{"formula": "TiSn3O8", "sg": "Immm", "case": "uniaxially strained by -3% along [100]", "xc": "rigid-ion Morse (force field)", "mean atomic volume [Å^3/atom]": 11.4}